Crystal	Space group	Case	Functional	Ionization energy [eV]
Li2BiNbO6	R-3, rhombohedral	(11-20) surface, 10.5 Å thick film	HSE06@PBE	8.40
Pt3S2Se4	C2/m, monoclinic	freestanding sheet, 2-layer stack	PBE+D3(BJ)	5.01
Mg2CaCl6	C2/m, monoclinic	freestanding sheet, 2-layer stack	PBEsol+D3(BJ)	8.31
orthorhombic lanthanum indium oxide	-	(100) surface, 11.9 Å thick film	GGA-PBEsol	5.79